Calculated properties

Task: estimate the r2SCAN result for GaVO4 (space group Cmcm).
Answer: calculated electronic band gap 3.5 eV

Q: What does r2SCAN give for La3Pd2O6 (space group I4/mmm)?
A: The calculated electronic band gap is 0.0 eV.

Q: What does HSE06 give for Rb4Na2PdGe2S8 (space group P-1)?
A: The calculated electronic band gap is 2.9 eV.

Q: What does HSE06 give for AgGaSi2As4 (space group I-4)?
A: The calculated electronic band gap is 0.9 eV.

Q: What does r²SCAN+U give for Tm2CrSbO7 (space group Imma) (remark: 4f levels left out)?
A: The calculated electronic band gap is 2.2 eV.

Q: What does HSE06 give for Be3AlN3 (space group P63/mmc)?
A: The calculated electronic band gap is 5.5 eV.

Q: What does r²SCAN+U give for Nb3V5O20 (space group P1)?
A: The calculated electronic band gap is 2.2 eV.

Task: estimate the GW (G₀W₀@r²SCAN) result for Si3B3O9N (space group P-6c2).
Answer: calculated electronic band gap 8.0 eV

Task: estimate the LDA result for Mo3C2 (space group C2/m).
Answer: calculated electronic band gap 0.0 eV
Measurements on Mo3C2 (complex hexagonal, P63/mmc) find a band gap of 0 eV (a metal, no gap).

Task: estimate the HSE06 result for Sn2GeSi (space group P63mc).
Answer: calculated electronic band gap 0.4 eV

Q: What does HSE06 give for CsNaSn2Sb2 (space group P3m1)?
A: The calculated electronic band gap is 0.5 eV.

Q: What does r2SCAN give for Ba3Al3N5 (space group P213)?
A: The calculated electronic band gap is 1.3 eV.